Calculated properties

Compound  Space group  System  Method  Remark  Result  experiment
ordered Sb$_2$Se$_{1.5}$S$_{1.5}$  Pmn2$_1$  -0.8% biaxial strain parallel to (010)  LDA  -  average volume per atom 24.5 A^3/atom  -
ordered Sn$_{0.375}$Si$_{0.625}$  Cmm2  uniaxial strain ε = -1% along [100]  PBEsol  -  first-shell Si bond distance (max.) 2.584 Å; avg. transverse strain ε$_T$ 0.239 %  -
Zn$_4$RbAs$_3$  P4/mmm  uniaxial strain ε = +0.8% along [110]  PBEsol+D3(BJ)  -  elastic strain energy 0.203 meV per atom; stress along the uniaxial loading direction (positive for tension) 0.383 GPa  -
ordered GaP$_{0.5}$As$_{0.5}$  P3m1  -  HSE03  -  calculated smallest valence-to-conduction band gap at the same k-point 1.355 eV  GaP0.5As0.5 (alloy, F-43m): smallest direct gap = 2.04 eV (polycrystal, 1e+17 carriers per cm³, 300 K, electroreflectance)
GeZrO$_4$  Cmmm  uniaxial strain ε = +2% along [010]  PBEsol  -  first-shell Ge bond distance (max.) 1.970 Å; avg. transverse strain ε$_T$ -0.124 %  -
ordered Hf$_{0.5}$Ti$_{0.5}$S$_2$  Cmmm  -  r2SCAN  -  calculated smallest valence-to-conduction band gap at the same k-point 0.202 eV  -
ReWP$_4$  Cm  -  r2SCAN  doubtful: it includes the strain energy of another functional's geometry  ΔH$_f$ -0.34 eV per atom  -
cubic VSrO$_3$  Pm$\bar{3}$m  in the ferromagnetic phase  PBE  -  D(E) averaged from about 0.4 eV below to about 0.4 eV above E$_F$ 0.343 states/eV per atom; spin polarization ratio near the Fermi energy 16.67 %  -
ZnSnTe$_2$  R$\bar{3}$m  -  PW91  -  calculated band gap E$_g$ 0.00 eV  -
ordered Si$_{0.6}$Ge$_{0.4}$  R$\bar{3}$m  -  rVV10  -  average volume per atom 17.9 A^3/atom  -
ordered Ga$_{0.5}$Al$_{0.5}$Sb  P3m1  (11$\bar{2}$0) biaxial strain, ε$_∥$ = -4.5%, ε$_⊥$ = 0  PBE  -  lowest Γ-point phonon frequency excluding acoustic modes (imaginary reported as negative) 24.50 1/cm  -
GaAs  P63/mmc  -  PBEsol+SOC  -  calculated band gap E$_g$ 0.00 eV  GaAs (sphalerite, F-43m): band gap = 1.42 eV (298 K)
Nb2CSn MAX phase  P63/mmc  -  PBE  -  average volume per atom 16.0 A^3/atom  -
NiFeO$_2$  P3m1  -  SevenNet-0 (machine-learned potential)  without LO-TO splitting  ω$_{max}$(Γ) 503 1/cm  -
rutile-type ruthenium oxide  -  -  PBE  doubtful: it includes the strain energy of another functional's geometry  ΔH$_f$ -1.05 eV per atom  formation enthalpy = -72.8 kcal/mol, or -1.05 eV/atom (298 K)
AlMn$_7$Sc$_4$  P$\bar{3}$m1  uniaxial strain ε = -3% along [11$\bar{2}$0]  PBEsol  -  D(E) averaged from about 0.4 eV below to about 0.4 eV above E$_F$ 1.095 states/eV per atom; elastic strain energy 5.972 meV per atom; stress along the uniaxial loading direction (positive for tension) -4.644 GPa  -
AlGa$_3$In$_2$N$_6$  P3m1  -0.8% biaxial strain parallel to (11$\bar{2}$0)  PBE  -  hole effective mass (harmonic mean over directions) 0.423 m0; elastic strain energy 1.594 meV per atom; average of the two in-plane principal stresses (tension taken as positive) -2.483 GPa  -
In$_4$Cu$_7$Au  P$\bar{3}$m1  -  PBEsol  -  average volume per atom 15.0 A^3/atom  -
NbTaAsP  Imm2  -2% biaxial strain parallel to (001)  MACE-MPA-0 (machine-learned potential)  -  elastic strain energy 17.04 meV per atom; average of the two in-plane principal stresses (tension taken as positive) -8.447 GPa  -
ordered MoSe$_{1.5}$Te$_{0.5}$  P3m1  +1.5% biaxial strain parallel to (0001)  r2SCAN  -  hole effective mass (harmonic mean over directions) 0.923 m0  -
Ba2TiPbO6  Amm2  -1.5% biaxial strain in the (001) plane  TPSS  doubtful  hole effective mass (harmonic mean over directions) 0.956 m0  -
cubic Na3SbSe4  I-43m  -  PET-OMat-S (machine-learned potential)  without LO-TO splitting  ω$_{max}$(Γ) 239 1/cm  -
ordered TiS$_{1.5}$Se$_{0.5}$  P3m1  -  r2SCAN+rVV10  doubtful  D(E) averaged from about 0.2 eV below to about 0.2 eV above E$_F$ 0.141 states/eV per atom  -
Mo (molybdenum)  Im$\bar{3}$m  -  LAK  -  bulk elastic modulus 244 GPa  bulk modulus = 261 GPa (bcc)